Simulation summary

the gas-phase dissociative electron attachment e⁻ + WHEt5 → WEt5⁻ (rearranged) + H was studied in PBE0-D3(BJ)//ωB97X-D3(BJ) (remark: not checked against measurements), where its reaction threshold energy from thermochemistry at 0 K equals 1.25 eV.

Within CCSD(T)//ωB97X-D3(BJ), electron attachment to an isolated Si(NCO)4 molecule with dissociation into neutral Si(NCO)3 and the NCO⁻ anion (remark: not checked against measurements) is found to have a reaction threshold energy from thermochemistry at 0 K of 1.80 eV.

the gas-phase ion-pair formation e⁻ + TiCl3(Me-amd) → TiCl2(Me-amd)⁺ + Cl⁻ + e⁻ (Me-amd: N,N'-dimethylacetamidinato) was studied in B2GP-PLYP-D3(BJ)//ωB97X-D3(BJ) (remark: not checked against measurements), where its reaction threshold energy from thermochemistry at 0 K equals 6.64 eV.

Within CCSD(T)//ωB97X-D3(BJ), the gas-phase dissociative ionization e⁻ + Co(O2CH)2 → Co(O2CH)⁺ + O2CH + 2 e⁻ (remark: not checked against measurements) is found to have a reaction threshold energy from thermochemistry at 0 K of 12.74 eV.

Within r²SCAN-D4//ωB97X-D3(BJ), the gas-phase dissociative ionization e⁻ + Zr(SiMe3)(OMe)3 → Zr(OMe)3⁺ + SiMe3 + 2 e⁻ (remark: not checked against measurements) is found to have a reaction threshold energy from thermochemistry at 0 K of 8.18 eV.

the gas-phase dissociative ionization e⁻ + Nb(NMe2)2 → Nb(NMe2) + NMe2⁺ (rearranged) + 2 e⁻ was studied in B2GP-PLYP-D3(BJ)//ωB97X-D3(BJ) (remark: not checked against measurements), where its reaction threshold energy from thermochemistry at 0 K equals 9.43 eV.

Within CCSD(T)//ωB97X-D3(BJ), the gas-phase dissociative electron attachment e⁻ + NiCl2(NHMe2) → NiCl2⁻ + HNMe2 (remark: not checked against measurements) is found to have a reaction threshold energy from thermochemistry at 0 K of -1.47 eV.

the gas-phase dissociative electron attachment e⁻ + SbCl2(NHtBu) → SbCl2 + NHtBu⁻ was studied in PBE0-D3(BJ)//ωB97X-D3(BJ) (remark: not checked against measurements), where its reaction threshold energy from thermochemistry at 0 K equals 2.01 eV.

the gas-phase ion-pair formation e⁻ + VH(NHMe)3 → VH(NHMe)2⁻ + NHMe⁺ (rearranged) + e⁻ was studied in B2GP-PLYP-D3(BJ)//ωB97X-D3(BJ) (remark: not checked against measurements), where its reaction threshold energy from thermochemistry at 0 K equals 8.73 eV.

Within ωB97M-V//ωB97X-D3(BJ), gas-phase DEA of Pd(OH)(hfac) releasing the hfac⁻ anion and neutral Pd(OH) (hfac: hexafluoroacetylacetonato) (remark: not checked against measurements) is found to have a reaction threshold energy from thermochemistry at 0 K of -1.16 eV.

the gas-phase ion-pair formation e⁻ + Pt(CO)3(NMe3) → Pt(CO)2(NMe3)⁻ (as loosely held pieces) + CO⁺ + e⁻ was studied in r²SCAN-D4//ωB97X-D3(BJ) (remark: not checked against measurements), where its reaction threshold energy from thermochemistry at 0 K equals 14.11 eV.

Within CCSD(T)//ωB97X-D3(BJ), the gas-phase dissociative electron attachment e⁻ + InCpCl2 → InCl2 + Cp⁻ (remark: not checked against measurements) is found to have a reaction threshold energy from thermochemistry at 0 K of 0.47 eV.